r2SCAN gives Zr4N5 (C2/m) an average volume per atom of 14.2 A^3/atom.
r2SCAN predicts that Gd2MoO6 (I41/acd) has a ΔEf of -3.14 eV/atom.
r2SCAN gives HfSnO4 (#51) a K0 of 216 GPa.
r2SCAN gives Ca2ThO3 (10-12) (#194) a WF of 2.51 eV.
the study of adsorption in HSE06+D4 (starting from r2SCAN's structures) predicts that the (112) surface of YAu3 (I4/mmm) has an adsorption energy of oxygen from HSE06 with the D4 dispersion correction of 0.44 eV.
r2SCAN predicts that LaYPbBi (Cmcm) has an elastic shear modulus of 26 GPa and a Young's modulus of elasticity of 67 GPa.
HSE06 predicts that Gd2Zr2O7 (#38) has a theoretical VBM–CBM gap of 5.07 eV.
r2SCAN+rVV10 predicts that Ca2Ni3 (P-3m1) (remark: the magnetic order is undecided) has a net magnetic moment μ of 0.11 μB/atom.
When InAs (F-43m) is measured, the band gap is 0.36 eV (zincblende, 298 K). HSEsol gives InAs a theoretical VBM–CBM gap of 0.41 eV.
r2SCAN gives Ba4V2O8Te (#122) a net magnetic moment μ of 0.00 μB/atom.
r2SCAN+rVV10 gives Nb3WC4 (110) (#221) a WF of 3.72 eV.
r2SCAN gives Ca3Lu2Ge5 (#63) a ΔEf of -0.78 eV/atom.